First-principles data

| formula | case | method | remark | TS energy shift, covered minus clean surface, gas-referenced [eV] |
|---|---|---|---|---|
| the reaction CH3CH(CH3)OH* → CH3CH(CH2)OH* + H* on Ru(0001) precovered with 0.6 cymene per nm² | 1.59 nm² cell, cymene: p-cymene | RPBE//rev-vdW-DF2 | the clean surface's cell may differ in width | 0.26 |